crystal  symmetry  system  functional  remark  result  lab value
Ca2Si5N8  Cc  -  HSE06  -  HSE06 BTE lattice thermal conductivity κL in the best-conducting direction at 300 K 7.17 W m⁻¹ K⁻¹  -
PtGeTe  P213  (1 1 1) slab  r²SCAN  may be polar  surface energy per unit area 1.06 J/m2  -
copper magnesium tin sulfide  I-42m  -  a fit to the RPA's screening (on r2SCAN's bands)  -  inverse range of the dielectric screening 1.24 Å⁻¹  -
RuZn6  Fm-3m  -  anisotropic Eliashberg theory in r2SCAN  -  r2SCAN superconducting critical temperature from the anisotropic Eliashberg equations 1.3 K  -
Rb2MgSiTe4  I-42m  -  r²SCAN  -  atomic volume 35.5 Å3/atom  -
GeS  Cmc21  -  r2SCAN+rVV10  -  formation energy per atom -0.27 eV per atom  GeS (orthorhombic, Pnma): formation enthalpy -69 kJ/mol
Y2TeO6  P212121  -  r²SCAN  -  theoretical E_gap 4.12 eV  -
Ga2Ca  P63/mmc  -  optB86b-vdW  -  density ρ 4.76 g cm⁻³; formation energy with respect to competing phases -40 meV atom⁻¹; density of states at the Fermi level 0.13 per eV per atom  -
PdPr2BaO5  P4/mbm  -  PBEsol, with the gap widened to HSE06's  4f levels left out  ε∞ (scissor-corrected to the HSE06 gap) 4.7; total (electronic + ionic) dielectric constant with the gap shifted to that of HSE06 30.8  -
YScO3  Pnma  -  HSE06, with r2SCAN's spin-orbit correction  -  theoretical energy gap of the photodiode's absorbing layer 6.33 eV  -
LuAG (LuAG)  -  -  HSE06  -  theoretical E_gap 6.64 eV  band gap 7.0 eV (garnet)
Ru2TmBa3O9  P63/mmc  -  r²SCAN  4f moments left out  total magnetic moment per atom 0.00 μ_B/atom  -
Ga2SbP  P-4m2  -  HSE06  -  theoretical minimum direct energy gap 0.82 eV; density ρ 4.97 g cm⁻³; formation energy with respect to competing phases 78 meV atom⁻¹  -
Y4AgHg3  I4/mmm  gap: HSE06, wavelength: 365, period: 100, width: 30, height: 150  PBEsol, with independent particles  -  film n at 365 nm 2.13; k (film, λ = 365 nm) 2.67  -
anosovite-type tantalum(V) nitride  -  -  r²SCAN  -  bulk modulus B 259 GPa  -
SrGa2As2  P2/m  -  r²SCAN  -  r2SCAN phonon thermal conductivity κph in the direction of best heat conduction at 300 K 5.78 W m⁻¹ K⁻¹  -